First-principles data

Ga2Al(AsO4)3 [C2] was studied in HSE06, where its total magnetic moment per atom equals 0.00 Bohr magnetons per atom.
Ti2VAu [P42/mmc] was studied in r2SCAN+rVV10, where its total magnetic moment per atom equals 0.00 Bohr magnetons per atom.
tetragonal Ba2I5Tl [I4/mcm] was studied in r2SCAN+rVV10, where its total magnetic moment per atom equals 0.00 Bohr magnetons per atom.
ScFe2P [Fm-3m] was studied in r2SCAN+rVV10, where its total magnetic moment per atom equals 0.00 Bohr magnetons per atom.